DFT results

| Compound | Symmetry | System | Theory | Remark | Surface energy [J/m²] |
|---|---|---|---|---|---|
| ZrV2Ru3 | P4/mmm | (110) surface, 8.4 Å film | rev-vdW-DF2 | doubtful: it includes the strain energy of another functional's geometry | 2.68 |
| Pd3AuZn4 | P4/mmm | (110) surface, 6.1 Å film | PET-OMat-S (machine-learned potential) | - | 1.07 |
| tetragonal CaCu₂P₂ (1 0 0) | P4/nmm | 6.0 Å thick film | PBEsol | - | 0.98 |
| YNi2Ga | R-3m | (11-20) surface, 12.3 Å film | HSE06 | doubtful: it includes the strain energy of another functional's geometry | 1.62 |
| monoclinic Mg₂Pd₂In₃ (1 0 0) | C2/m | 13.7 Å thick film | MACE-MPA-0 (machine-learned potential) | - | 0.74 |
| Ga4AlP4As | I-4m2 | (100) surface, 3.9 Å film | r2SCAN | - | 0.69 |
| tetragonal BaCaSb (1 0 1) | P4/nmm | 12.9 Å thick film | LDA | - | 0.80 |
| monoclinic CuWO₄ (0 0 1) | P2₁/c | 7.9 Å thick film | HSE06 | not the ground state | 0.60 |